an adlayer of atomic O on Rh(100), 1.16 nm² cell by rev-vdW-DF2 => mean formation energy per adsorbate (0.9 per nm², against O2(g)) -2.18 eV, mean formation energy per adsorbate (2.6 per nm², against O2(g)) -2.19 eV
Ir(100) slab with a SiF adsorbate layer, simulation cell of 1.19 nm² in the surface plane by rev-vdW-DF2 (remark: a forced packing, past saturation) => mean formation energy per adsorbate (13.4 per nm², against HF(g), SiH4(g) and H2(g)) -2.93 eV
adlayer of CuCp on Al/Cu-terminated η2-CuAl(001) (axes b < c < a), simulation cell of 1.48 nm² in the surface plane by optB88-vdW//rev-vdW-DF2 (remark: not checked against measurements) => mean formation energy per adsorbate (4.7 per nm², against Cu(s), CH4(g) and H2(g)) 5.66 eV
an adlayer of atomic F on Al-terminated D023-ZrAl3(110), 1.47 nm² cell by RPBE//rev-vdW-DF2 (remark: not checked against measurements; lies above a mixture of thinner and denser layers in rev-vdW-DF2) => mean formation energy per adsorbate (4.1 per nm², against F2(g)) -4.14 eV, mean formation energy per adsorbate (6.1 per nm², against F2(g)) -4.09 eV
N-covered RuAl(110) surface with Al/Ru termination (atomic N adlayer), simulation cell of 1.01 nm² in the surface plane by RPBE//rev-vdW-DF2 (remark: not checked against measurements; lies above a mixture of thinner and denser layers in rev-vdW-DF2) => mean formation energy per adsorbate (8.9 per nm², against N2(g)) 0.18 eV, mean formation energy per adsorbate (9.9 per nm², against N2(g)) 0.39 eV